First-principles data

With optB88-vdW, we obtain for ZrTaRh2 [P4/mmm] a cell volume per atom of 16.9 Å³/atom.
With r2SCAN+D3(BJ)-ATM, we obtain for ordered HfS1.5Se0.5 [Pm, #6] (biaxial ε∥ = -0.75%, (100) plane) a cell volume per atom of 23.1 Å³/atom.